Simulation summary

Task: estimate the RPBE//r2SCAN+rVV10 result for the ligand transfer F* + Al(CH3)3 → CH3* + AlF(CH3)2, which hands CH3 to a top Ga atom (originally bonded to 3 F and 2 O) on fluorinated β-Ga2O3(010) with 11.6 F/nm² (surface unit cell of 1.37 nm²) (remark: not checked against measurements; the surface is metastable, as it has a lower form).
Answer: energy of the most strongly bound state found (relative to the separated reactants) -2.06 eV and reaction energy (from the most strongly bound state found to the separated products) 0.57 eV

Q: What does ωB97M-V//r2SCAN+rVV10 give for the ligand transfer F* + SiHCl(CH3)2 → Cl* + SiHF(CH3)2, which hands Cl to a top Ga atom (originally bonded to 3 N and 3 F) on GaN(0001) with F:Ga(top) = 3:4 (surface unit cell of 1.40 nm²) (remark: not checked against measurements; the polar slab has an unscreened field)?
A: The energy of the most strongly bound state found (relative to the separated reactants) is -2.19 eV.